DFT results

compound & case & method & remark & result \\
\hline
superlattice of alternating (110) layers of perovskite SrTiO₃ and SrHfO₃ & layer thicknesses of 1 and 1 cation planes, no external stress, P21 phase, pseudocubic a ≤ b & PBEsol on r2SCAN+rVV10 geometries & not checked against measurements & average Born effective charge of Ti along the a axis 6.03 e; mean Born charge of titanium in the b direction 6.09 e; mean Born effective charge Z*cc of Ti 5.28 e; average Born effective charge of O along the a axis -2.90 e; mean Born charge of oxygen in the b direction -2.92 e; mean Born effective charge Z*cc of O -2.68 e \\
atomic nitrogen overlayer on the nickel (111) surface & 0.85 nm² surface supercell & rev-vdW-DF2 & not checked against measurements; the surface itself rearranges & E_f per adsorbate at 9.4 nm⁻² (average, referenced to N₂(g)) -0.07 eV \\
gas-phase reaction SbCl2(NHMe) → SbCl2 + NHMe & - & ωB97M-V//PBE0-D3(BJ) & not checked against measurements & BDE at 298 K 256.3 kJ mol⁻¹; Gibbs energy change on reaction at 298 K and 1 bar 205 kJ mol⁻¹; Gibbs energy change on reaction at 500 K and 1 bar 170 kJ mol⁻¹; Gibbs energy change on reaction at 700 K and 1 bar 135 kJ mol⁻¹ \\
SCl⁻ formation by electron attachment to gas-phase SCl₂ with loss of a neutral chlorine atom & - & CCSD(T)//ωB97X-D3(BJ) & not checked against measurements & thermochemical onset at 0 K 0.03 eV \\